First-principles data

Task: estimate the RPBE result for a single Mo atom adsorbed on a pseudomorphic Co bilayer on Cu(111) (remark: not checked against measurements; the added element's arrangement is assumed).
Answer: Ed (hopping, easiest direction) 0.363 eV